DFT results

Task: estimate the transition-state theory on rev-vdW-DF2//r2SCAN+rVV10 result for the reaction [C4H9S]* + Ru(EtCp)2 → EtCp* + [C4H9S]Ru(EtCp) (Ru(EtCp)2 = bis(ethylcyclopentadienyl)ruthenium) at a full inhibitor layer of butanethiol (bound by BuSH → C4H9S* + ½ H2; 5.0 per nm²), less one molecule per cell, on Mo(110) with a (2×1) overlayer of 0.5 ML O in threefold hollow sites (A = 1.82 nm², P = 10 Pa) (remark: not checked against measurements; a higher saddle may lie on the way; from a constrained structure, not a true saddle; the reference layer relaxed to a lower form; with estimated vibrations).
Answer: log10 of the rate constant of the reaction from the adsorbed state in s⁻¹ (250 °C) -20.7

Task: estimate the transition-state theory on ωB97M-V//r2SCAN+rVV10 result for the reaction O-H* + RuCpEt(CO)2 → O-Ru(C5H5)(CO)2* + C2H6 (RuCpEt(CO)2 = dicarbonyl(cyclopentadienyl)(ethyl)ruthenium) at a full inhibitor layer of acetic acid (bound by AcOH + OH* → C2H3O2* + H2O; 3.4 per nm²) on a-SiO$_2$ with an OH site density of 4.1 sites/nm² (A = 1.45 nm², P = 10 Pa) (remark: not checked against measurements; a higher saddle may lie on the way; a spectator ligand has slipped on or left its metal; an unconfirmed saddle; one patch of a glass that a learned potential made; the slab has a lower form; with estimated vibrations).
Answer: log10 of the rate constant of the reaction from the adsorbed state in s⁻¹ (250 °C) -19.4

Task: estimate the transition-state theory on rev-vdW-DF2//r2SCAN+rVV10 result for the reaction O-H* + HfCl4 → O-HfCl3* + HCl at a full inhibitor layer of butyl(dimethylamino)dimethylsilane (bound by SiMe2(nBu)(NMe2) + H* → SiC6H15* + C2H7N; 2.5 per nm²) on a-HfO$_2$ with an OH site density of 6.7 sites/nm² (A = 1.19 nm², P = 10 Pa) (remark: not checked against measurements; from a constrained structure, not a true saddle; one patch of a glass that a learned potential made; the top may be a constrained point on the way into the layer; with estimated vibrations).
Answer: log10 of the rate constant of the reaction from the adsorbed state in s⁻¹ (250 °C) -6.1

Q: What does transition-state theory on ωB97M-V//r2SCAN+rVV10 give for the reaction HfCl4 → HfCl3* + Cl* at a full inhibitor layer of (dimethylamino)trimethylsilane (bound by SiMe3(NMe2) → SiMe3(NMe2)*; 0.9 per nm²) on Al$_2$O$_3$ (amorphous, 7.2 surface F per nm²) (A = 1.11 nm², P = 10 Pa) (remark: not checked against measurements; from a constrained structure, not a true saddle; one patch of a glass that a learned potential made; the slab has a lower form; with estimated vibrations)?
A: The log10 of the rate constant of the reaction from the adsorbed state in s⁻¹ (250 °C) is 6.8.